When H substituting for O (next to 6 Mg) in LiMg6MnO8 (space group P4/mmm) (1 in 16) is calculated with PBEsol, the near-Fermi-level density of states (DOS, window half-width ≈ 0.4 eV) is 0.081 states/eV per atom, the electron spin polarization in an energy window around E_F is 63.06 %, the net spin magnetisation per cell is 8.909 Bohr magnetons and the largest atomic spin magnetic moment is 3.565 Bohr magnetons.

When a (110) slab of chalcopyrite LiInTe2 (13.8 Å thick) is calculated with PBEsol, the ionization potential (IP) is 5.62 eV.